Computed values

Zn4TeSe3 in Cm, No. 8 by HSE06 -> K0 34 GPa
MgSc2N in R-3m, No. 166 by MACE-MPA-0 (machine-learned potential) -> K0 68 GPa
hafnium germanate (HfGeO4) in I41/amd, No. 141 by PET-OMAD-S (machine-learned potential) -> K0 210 GPa [lab value: HfGeO4 (I41/a): bulk modulus 242 GPa]
Ni3GaSi2 in P6/mmm, No. 191 by PBEsol -> K0 175 GPa
CrFe5Pd4 in Cmmm by PBEsol (remark: doubtful) -> K0 191 GPa
Mg2MnI6 in C2/m, No. 12 by rVV10 -> K0 20 GPa
YCoZnAl2 in I4mm, No. 107 by PBEsol -> K0 100 GPa
Zr4CN3 in Pmmm by PET-OMat-S (machine-learned potential) -> K0 233 GPa
InGeSbTe3 in P3m1, No. 156 by SevenNet-0 (machine-learned potential) -> K0 31 GPa
Hf2TaAlC4 in Pmmm by PBEsol -> K0 248 GPa
SrYSi in P4/nmm, No. 129 by PBEsol -> K0 41 GPa
CsIrTe2 in P-3m1, No. 164 by HSE06 -> K0 50 GPa